Simulation summary

1. Cu2CdSiSTe2Se (Cm): DFT-HSE06 average bond length from Te to its 4 closest atoms 2.618 Å, average bond length from Se to its 4 closest atoms 2.514 Å